{"compound": "Cmcm LaRh(010) on P21/c La2SiO5(10-1)", "method": "r2SCAN+rVV10 with HSE06 band edges", "remark": "this method failed a lab check: a barrier's change between two metals on one substrate", "Ec − EF at the interface [eV]": 1.68, "EF − Ev at the interface [eV]": 4.56}